DFT results

At the WC level, the (100) facet of La₂Sb (I4/mmm) (t_film = 6.9 Å) shows a surface formation energy of 1.01 J/m^2.
At the r²SCAN level, the (010) facet of Sr₂CaGa₂Ge₂ (Immm) (t_film = 6.9 Å) shows a work function of 3.41 eV.